Calculated properties

| Crystal | Space group | Case | Functional | Remark | Result |
|---|---|---|---|---|---|
| lone Au adatom on bare wurtzite ZnO(10-10) | - | - | transition-state theory on PBEsol with r2SCAN+rVV10's prefactor | the same calculation in r2SCAN+rVV10 missed its lab check on barriers | rate per path of hopping in the easiest direction (25 °C) 7.4e+08 s⁻¹; rate per path of hopping in the easiest direction (100 °C) 3.4e+09 s⁻¹; rate per path of hopping in the easiest direction (250 °C) 1.9e+10 s⁻¹; rate per path of hopping in the easiest direction (400 °C) 5e+10 s⁻¹ |
| amorphous In-Ga-Zn oxide (In:Ga:Zn = 1:4:1) | - | O atom (bonded to 3 Ga at 1.85 to 1.98 Å), defect-free, quenched sample 8 | r2SCAN with semicore states | such values missed their lab check; a learned potential made the glass | quadrupole coupling C_Q of ¹⁷O 6.07 MHz |
| hydroxylated α-Al2O3(0001), with 15.3 bridging OH per nm² | - | Al atom (in C4H13AlNO; bonded to H, O and N, and to 3 O of the surface) of the adsorbed product of the step O-AlH2(NEtMe2)* + H2O → O-AlH(OH)(NEtMe2)* + H2 (earlier: AlH3(NEtMe2) binds at O-H and loses H as H2), coverage 0.73 per nm² | r2SCAN ΔSCF on r2SCAN+rVV10 geometries | its lab check passed, but had no case like this; its calibration, in a metal, may not carry over; the product may have lower forms | core-level Al 2p3/2 binding energy (from the vacuum level of the adsorbate-free surface, calibrated to one measured line) 77.37 eV |
| a bilayer of MoSSe (Se-Mo-S from the bottom) on MoSSe (S-Mo-Se from the bottom) in AbA BcB stacking | - | under a vertical pressure of 1 GPa, sites lettered from the bottom, anions in capitals | r2SCAN+rVV10 | not checked against measurements | electron transfer from the lower layer to the upper 1.47 ×10¹² cm⁻² |
| interstitial O atom in the vicinity of the a-HfO2/a-InGaZnO4 interface | - | located 0.7 Å inside the amorphous InGaZnO4 layer from interface 1, coordinated by 1 In + 1 O at charge +1 and by 1 Ga + 1 In + 1 Zn at charge -2 | HSE06 | one site in one model | net spin moment (charge state +1) 1 μB; length of the O atom's shortest bond, to O (charge state +1) 1.307 Å; intrinsic atomic orbital (IAO) charge of the O atom (charge state +1) -0.23 e; largest Hirshfeld spin of one atom, on O (charge state +1) 0.49 μB |
| the reaction SiHCl3* → SiCl3* + H* on Si-terminated MnP-type RhSi(011) (axes b < a < c) precovered with 20.2 Rh per nm² | - | 1.58 nm² cell | harmonic transition-state theory on r2SCAN+rVV10//rev-vdW-DF2 | the same calculation in rev-vdW-DF2 missed its lab check on clean surfaces' barriers; the path may rise further; only an estimate, as no saddle converged; may be too fast, as any rise to the separated fragments isn't counted; further bonds break past the saddle | log10 of the reaction probability per collision from the gas (300 °C) 0.0 |
| zinc-blende GaAs | F-43m, #216 | Be-on-Ga substitution next to an O-on-As substitution, charge -1, spin 1/2, about Cs symmetry, nucleus: As with 4 Ga at 2.44 to 2.46 Å, 2.46 Å from the atom with the most spin, mean of 2 alike | DD-PBE0 on HSE06 geometries | this charge is never the stable one | quadrupole coupling eQVzz/h of ⁷⁵As 23.0 MHz; net spin on the atom (in its Voronoi cell) 0.049 electrons |
| α-cristobalite SiO2(101) with 4.9 single silanols per nm² | - | C atom (in C4H10GaO3; bonded to 3 H and C) of the adsorbed product of the step O-GaEt2* + O3 → O-GaEt(CH2CH2-OOOH)* (earlier: GaEt3 binds at O-H and loses Et as C2H6), coverage 0.61 per nm² | PBEsol ΔSCF on r2SCAN+rVV10 geometries | not checked against measurements; the product may have lower forms | core-level C 1s binding-energy shift (relative to C bonded to 3 H and C in gaseous GaEt3) -0.15 eV |
| amorphous In-Ga-Zn oxide (In:Ga:Zn = 3:1:1) | - | O atom (bonded to 3 In; 3.53 Å from the defect) at an O vacancy holding one H (charge +1; as H on metal; the missing O was bonded to 2 In and 2 Zn; nearest metals Zn at 1.5 Å, In at 2.2 Å, In at 2.3 Å, Zn at 2.3 Å and Zn at 3.4 Å) | r2SCAN | not checked against measurements; a learned potential made the glass; without the cell's charged background, about 0.2 eV higher per unit of positive charge; with the core hole its sign may differ | initial-state O 1s binding-energy shift (relative to its element's mean in the defect-free film) -0.21 eV; initial-state O 1s binding-energy shift (relative to the same atom without the defect) -0.15 eV |
| Ni2Al3 | P-3m1, #164 | Ru diffusing by the vacancy mechanism, substituting for Al, as a complex with a vacant Al site | RPBE on r2SCAN geometries | - | magnetic moment of Ru (at the transition state) 0 μB |
| clean Ru(0001) surface | - | C atom (in C7H9; bonded to H and 2 C, and to Ru of the surface; one of 4 alike) of the adsorbed product of the step Ru(EtCp)2 → Ru(EtCp)* + EtCp*, at a coverage of 0.99/nm² | r2SCAN ΔSCF on r2SCAN+rVV10 geometries | not checked against measurements; the product may have lower forms | core-level C 1s binding-energy shift (relative to C bonded to H, 2 C and Ru in gaseous Ru(EtCp)2, the lower in binding energy of 2 such, after adding the adsorbate-free surface's work function) -0.70 eV; initial-state part of the C 1s shift (relative to C bonded to H, 2 C and Ru in gaseous Ru(EtCp)2, the lower in binding energy of 2 such, after adding the adsorbate-free surface's work function) 1.59 eV; final-state (screening) part of the C 1s shift (relative to C bonded to H, 2 C and Ru in gaseous Ru(EtCp)2, the lower in binding energy of 2 such, after adding the adsorbate-free surface's work function) -2.29 eV |
| In-Ga-Zn oxide (amorphous, 2:1:3 metal atomic ratio) | - | Zn atom (with a share of the trapped electrons; neighbours O at 1.97, 2.00 and 2.01 Å; nearest metal In at 2.65 Å; 2.88 Å from the defect) at an O vacancy holding one H (charge -1; as H on metal; the missing O was bonded to 1 Ga and 3 Zn; nearest metals Ga at 1.8 Å, Zn at 1.9 Å, Zn at 2.5 Å, Zn at 2.9 Å and Zn at 3.3 Å) | r2SCAN ΔSCF | not checked against measurements; a learned potential made the glass; it may ionize in a larger cell; metals trap two of the electrons, and in HSE06 such forms are almost never as stable as charge +1; without the cell's charged background, about 0.2 eV higher per unit of positive charge | core-level Zn 2p binding-energy shift (relative to its element's mean in the defect-free film) -0.40 eV |
| Mg-doped t-ZrO2 (P42/nmc) with 3.12% cation substitution, 1.56% charge-compensating and 3.12% uncompensated O vacancies per O site | - | no applied stress, one SQS realization with cell contents Zr31MgO61 | HSE06 | not checked against measurements | calculated band gap (counting any defect levels) 1.74 eV |
| cubic Y2O3 | - | Ni-on-Y substitution, 6-fold O-coordinated Y site, mean distance 2.28 Å, total magnetic moment 1 μB for q = -2 and 0 μB for q = -3, metastable configuration for q = -2 | HISS | it has rearranged away from the named sites; a lower electronic state was found; the host also self-traps holes; such values missed their lab check | emission width at 0 K (hole capture at charge -3) 0.48 eV |
| zircon-type HfSiO4 | - | F-on-O substitution next to an O vacancy defect, charge -2, spin 1/2, about Cs symmetry, nucleus: Si with 2 O at 1.75 Å and 1 Hf at 2.51 Å, 2.51 Å from the atom with the most spin | HSE06 | the isotropic part lacks core polarization | isotropic ²⁹Si hyperfine coupling a 78.2 MHz; axial ²⁹Si hyperfine coupling b (A∥ = a + 2b) -17.5 MHz |
| first-order saddle point on the gas-phase protolysis pathway from WOCl3F + HCl to WOCl4 + HF | - | on the singlet potential energy surface | ωB97X-D3(BJ) | - | magnitude of the imaginary frequency 414 cm-1; total Hirshfeld charge on the first reactant's atoms 0.05 e |